Simulation summary

Compound, Symmetry, Theory, Remark, Result
gold indium fluoride (AuInF6), No. 92, r²SCAN, -, distance to the next valence band 0.00 eV
ScCu2Zn9 intermetallic, No. 191, r²SCAN, -, states at the Fermi level per eV per atom of its element (Sc 3d) 0.78; states at the Fermi level per eV per atom of its element (Cu 3d) 0.040; states at the Fermi level per eV per atom of its element (Zn 3d) 0.005
lanthanum platinum zinc silicide (La3Pt2Zn2Si4), No. 71, r²SCAN, -, wavelength (dip in reflectance) 690 nm; reflectance (dip in reflectance) 43 %
C26H20Eu2N4O18, P-1, r²SCAN+rVV10, -, "electrons per atom (filled shells, N 2p) 2.6; band centre from the valence band top (filled shells, N 2p) -7.04 eV; electrons per atom (filled shells, H 1s) 0.6; band centre from the valence band top (filled shells, H 1s) -6.10 eV; electrons per atom (filled shells, Eu 5d) 1.1; band centre from the valence band top (filled shells, Eu 5d) -4.07 eV"
ScBa2O3F, No. 107, r²SCAN, -, gap slope with pressure -9.8 meV/GPa; calculated gap slope with log volume 0.93 eV; calculated least direct gap slope with log volume 1.54 eV; hydrostatic bulk modulus 94.4 GPa
cesium strontium vanadium fluoride (Cs2SrV3F12), No. 12, HSE, -, sizes of the largest moments within atomic spheres (V) 2.18 μB
Mn2PS6, No. 162, r²SCAN+rVV10, -, elastic constant (C11) 187 GPa; elastic constant (C12) 31.5 GPa; elastic constant (C13) 12.3 GPa; elastic constant (C33) 33.0 GPa; elastic constant (C44) 10.5 GPa; elastic constant (C15) 4.3 GPa
RhRbTeO6, No. 149, r²SCAN, -, electron density of states mass 10 m_e; effective density of conduction states at 300 K 8.1e+20 per cm³; distance to the next conduction band of its spin 0.07 eV; hole mass 7.0 m_e; hole density of states mass 6.2 m_e; effective density of valence states at 300 K 3.8e+20 per cm³
radium iridium fluoride (RaIrF6), No. 166, r²SCAN, -, electron mass (in the ab plane) 41 m_e; electron mass (along c) 26 m_e
Mg4Au2In5 intermetallic, No. 10, r²SCAN, -, states at the Fermi level 0.31 per eV per atom
FePt3, Pmmn, r²SCAN, -, log moment slope with log volume 0.36; hydrostatic bulk modulus 242 GPa
cesium erbium yttrium sulfide (Cs3ErY2S6), No. 12, r²SCAN+rVV10, 4f levels left out, energy above hull 3 meV/atom; density 4.56 g/cm³